PBEsol on HSE06 geometries gives B at the Al position adjacent to O at the N position in AlN (aluminium nitride) (charge 0, spin 1/2, about Cs symmetry, nucleus: Al with 4 N at 1.87 to 1.92 Å, 3.09 Å from the atom with the most spin, mean of 2 alike) (remark: the isotropic part lacks core polarization) an a_iso(²⁷Al) of 19.1 MHz and a ²⁷Al dipolar hyperfine coupling b (A_∥ = a_iso + 2b) of 1.14 MHz.